Relaxed structures from a DFT study of interstitial C next to interstitial O in SiC (P63mc); 4H polytype, on the C site with 4 Si at 1.88 to 1.90 Å

They can include metastable forms, forms that only their symmetry keeps from distorting, and reference structures, such as a clean host or a free molecule. Many lattices were held, and may come from another functional. Learned potentials proposed many of the starting structures, and made any amorphous part.

A supercell with the defect (81 C, 1 O and 80 Si atoms, charge -2), relaxed in r2SCAN:
162
Lattice="-6.1558 10.6622 0 7.6948 -2.6655 -10.0772 -12.3116 -5.3311 0" pbc="T T T"
Si -7.638 -2.7 -10.063
Si -9.173 -0.012 -10.053
Si 1.547 2.69 -10.071
Si -1.641 2.551 -10.046
Si -0.293 5.085 -9.942
C -6.152 -5.332 -8.189
C -3.078 -5.324 -8.195
C -7.672 -2.673 -8.169
C -4.615 -2.672 -8.19
C -1.537 -2.659 -8.197
C 1.54 -2.663 -8.201
C 4.616 -2.664 -8.201
C -9.215 0.016 -8.166
C -6.145 -0.007 -8.184
C -3.089 -0.013 -8.19
C 0.001 0.009 -8.205
C 3.085 0.006 -8.201
C -1.587 2.637 -8.158
C -10.776 2.674 -8.186
C -7.698 2.668 -8.198
C -4.633 2.658 -8.185
C 1.541 2.672 -8.186
C -6.166 5.333 -8.195
C -3.104 5.318 -8.193
C -0.077 5.306 -8.109
Si -4.617 -6.216 -7.55
Si -3.078 -3.555 -7.561
Si -0.001 -3.55 -7.561
Si -7.689 -0.888 -7.554
Si -4.617 -0.9 -7.551
Si -1.538 -0.878 -7.571
Si 1.543 -0.877 -7.578
Si 4.617 -0.888 -7.566
Si -9.232 1.782 -7.564
Si -6.168 1.772 -7.559
Si -0.008 1.79 -7.57
Si 3.082 1.785 -7.563
Si -7.702 4.443 -7.562
Si -4.636 4.438 -7.555
Si 1.533 4.455 -7.59
Si -3.076 7.1 -7.576
Si -0.012 7.106 -7.566
Si -6.149 -3.561 -7.546
Si -3.105 1.757 -7.536
Si -1.593 4.416 -7.505
C -7.694 -6.219 -5.669
C -6.153 -3.557 -5.655
C -3.085 -3.552 -5.68
C -9.232 -3.548 -5.667
C -10.772 -0.876 -5.679
C -7.691 -0.887 -5.658
C -4.617 -0.892 -5.655
C -1.539 -0.863 -5.693
C 1.543 -0.871 -5.698
C -12.307 1.78 -5.671
C -9.232 1.788 -5.665
C -6.163 1.78 -5.661
C -0.003 1.803 -5.688
C -10.77 4.449 -5.66
C -7.7 4.449 -5.67
C -4.625 4.446 -5.666
C -6.157 7.12 -5.675
C -3.06 7.1 -5.7
C -3.095 1.773 -5.647
C -1.563 4.435 -5.633
Si -1.556 -2.639 -5.062
Si 0.005 0.029 -5.072
Si 1.539 2.682 -5.053
Si -4.586 8.006 -5.084
Si -6.155 -5.333 -5.034
Si -7.694 -2.664 -5.039
Si -4.615 -2.669 -5.03
Si -9.235 0.008 -5.049
Si -6.155 0.003 -5.035
Si -3.077 -0.001 -5.029
Si 3.077 0.005 -5.043
Si -10.77 2.67 -5.041
Si -7.698 2.677 -5.036
Si -4.625 2.673 -5.029
Si -1.546 2.663 -5.029
Si -9.229 5.342 -5.021
Si -6.161 5.34 -5.032
Si -3.091 5.339 -5.019
Si -0.003 5.331 -5.047
Si -1.534 7.993 -5.046
C -4.518 8.029 -3.262
C -9.224 -5.317 -3.154
C -7.697 -2.66 -3.151
C -10.766 -2.645 -3.166
C -1.611 -2.577 -3.236
C -12.308 0.003 -3.158
C -9.228 0.009 -3.158
C 0.015 0.053 -3.221
C -13.825 2.664 -3.16
C -10.764 2.667 -3.155
C -6.157 5.314 -3.174
C -4.634 -2.666 -3.145
C -6.154 0.006 -3.148
C -3.085 0.018 -3.14
C -7.693 2.672 -3.149
C -4.618 2.675 -3.145
C -1.54 2.67 -3.147
C -12.312 5.33 -3.149
C -9.221 5.349 -3.144
C -3.088 5.349 -3.146
Si -6.073 8.905 -2.606
Si -10.771 -4.425 -2.534
Si -7.693 -4.439 -2.52
Si -12.309 -1.774 -2.527
Si -9.233 -1.765 -2.528
Si -6.161 -1.775 -2.522
Si -3.088 -1.767 -2.532
Si -13.855 0.887 -2.524
Si -10.771 0.889 -2.526
Si -7.691 0.9 -2.524
Si -4.612 0.903 -2.517
Si -1.52 0.886 -2.529
Si -12.3 3.549 -2.522
Si -15.363 3.556 -2.529
Si -9.23 3.571 -2.521
Si -6.154 3.575 -2.522
Si -3.076 3.576 -2.52
Si -10.763 6.212 -2.519
Si -7.636 6.304 -2.451
Si -4.658 6.28 -2.466
O -6.236 7.276 -1.713
C -5.746 9.257 -0.805
C -10.721 -4.35 -0.637
C -12.307 -1.781 -0.629
C -6.18 -1.777 -0.628
C -9.219 -1.747 -0.632
C -13.813 0.877 -0.624
C -10.77 0.862 -0.63
C -7.682 0.895 -0.63
C -4.607 0.884 -0.625
C -1.535 0.894 -0.628
C -15.293 3.536 -0.627
C -12.282 3.543 -0.626
C -9.266 3.478 -0.626
C -3.055 3.534 -0.624
C -6.144 3.556 -0.626
C -7.863 6.013 -0.564
C -4.491 6.146 -0.587
C -13.854 6.221 -0.626
C -10.809 6.199 -0.62
C -9.291 8.866 -0.62
C -6.37 7.968 -0.458
Si -12.252 -5.214 -0.001
Si -7.707 -2.666 -0.006
Si -10.747 -2.625 -0.008
Si -12.302 -0.014 -0.005
Si -9.218 0.012 -0.007
Si -6.151 0.001 -0.009
Si -3.064 -0.015 -0.008
Si -10.781 2.625 -0.003
Si -13.808 2.652 -0.003
Si -7.685 2.673 -0.014
Si -4.608 2.669 -0.013
Si -1.536 2.656 -0.006
Si -15.392 5.317 -0.02
Si -12.332 5.319 -0.002
Si -10.821 7.981 -0.005
